crystal; space group; system; functional; remark; result; observed
orthorhombic Cd3 S2 Se2 Zn1; #38; neutral missing cadmium atom (next to 4 S and 2 Se), 32 atoms per supercell; hybrid DFT (HSE06); doubtful: the moment doesn't fit the electron count, so bands are partly filled on this k-mesh; "theoretical largest gap near EF 0.374 eV; theoretical E_LUMO − E_HOMO 0.000 eV; net spin magnetisation per cell 1.749 μ_B; largest local spin magnetic moment μ_spin 0.308 μ_B"; -
monoclinic Al2 As1 Sb1; #6; -; hybrid DFT (HSE06); -; "theoretical largest gap near EF 1.327 eV; theoretical E_LUMO − E_HOMO 1.327 eV"; -
triclinic O5 V2; #2; substitutional rhenium on the vanadium site (5-fold site), on 1 of 8 sublattice sites; hybrid DFT (HSE06); doubtful; theoretical largest gap near EF 1.145 eV; undoped O5 V2 (Pmmn): band gap 2.2 eV
YTa3N6; P21/m; -; DD-r²SCANH; -; "theoretical largest gap near EF 1.313 eV; theoretical E_LUMO − E_HOMO 1.313 eV"; -
tetragonal In2 Mg1 Po4; #82; -; DD-RSH-CAM; -; "theoretical largest gap near EF 0.993 eV; theoretical E_LUMO − E_HOMO 0.993 eV"; -
monoclinic Hf1 Mg2 O10 Ti3; #8; neutral missing oxygen atom (site 4 of 10), 48 atoms per supercell; HISS; -; "theoretical largest gap near EF 3.577 eV; theoretical E_LUMO − E_HOMO 1.757 eV"; -
monoclinic C5 Ge1 Si4 Sn2; #3; neutral antisite carbon on the germanium sublattice, 48 atoms per supercell; hybrid DFT (HSE06); -; "theoretical largest gap near EF 1.265 eV; theoretical E_LUMO − E_HOMO 1.265 eV"; -
SbSe2; C2/m; Bi substituting for Sb, 1 in 12; PBEsol+D3(BJ); -; "theoretical largest gap near EF 0.566 eV; theoretical E_LUMO − E_HOMO 0.566 eV"; -